Simulation summary

With r2SCAN shifted to the HSE06 gap, we obtain for Li₂Hg₂IrO₆ (C2/m) a theoretical offset of the absorption onset above the band gap of 0.11 eV, a photon energy hν at the 10 per micron onset of direct absorption of 1.50 eV, an α_dir(589 nm) of 0.23 per μm and a theoretical maximum power conversion efficiency of a 0.5 μm thick solar cell from direct absorption of 25.1 %.